Q: What does r2SCAN give for Mo solute in hafnium diboride (P6/mmm, #191) (chemical potentials bounded by the elemental phases or spontaneous vacancy formation, competing compounds not considered) (remark: this method missed its lab check; may not be converged with the cell's size; this route is in doubt)?
A: The equilibrium Ea for Hf-vacancy-assisted diffusion from the ground-state site, Hf-rich is 10.66 eV and the Q (V_Hf mechanism, equilibrium, B-rich, from the most stable site) is 7.45 eV.

Q: What does r2SCAN give for Ta solute in hafnium(IV) carbide (Fm3̄m, #225) (chemical potentials bounded by the elemental phases or spontaneous vacancy formation, competing compounds not considered) (remark: this method missed its lab check)?
A: The equilibrium Ea for Hf-vacancy-assisted diffusion from the ground-state site, Hf-rich is 14.54 eV and the Q (V_Hf mechanism, equilibrium, C-rich, from the most stable site) is 13.10 eV.